Simulation summary

Calculations on titanium(III) oxyfluoride (TiOF) [No. 12] with r²SCAN yield a density of 4.04 g/cm³, an energy above competing phases of 54 meV/atom, a cohesive energy of 6.13 eV/atom and a states at Fermi level of 0.28 per eV per atom. Experiment gives TiOF (rutile, P42/mnm) a density of 4.22 g/cm³ (X-ray density, X-ray cell).

Calculations on C2RhSr2 [No. 164] with r²SCAN yield an energy of formation of -0.29 eV/atom.

Calculations on MoP2V [No. 194] with r²SCAN yield an energy of formation of -0.82 eV/atom.

With an optimally tuned hybrid (PBE-based), we obtain for LiCdBO3 [P-6] a tuned share of exact exchange at short range of 33.3 % and a spread of the Wannier function that it's tuned on of 0.88 Å².